We ran DFT-r2SCAN on W at the Σ5 symmetric tilt grain boundary on the (310) plane with [001] tilt axis in fcc Ir (X_Ir substitutional at the GB, distance to GB plane 1.8 Å, one X atom per 0.94 nm²) (remark: this method missed its lab check) and found that its solute segregation energy, referenced to a substitutional site in bulk Ir (negative values favour segregation) is 0.22 eV.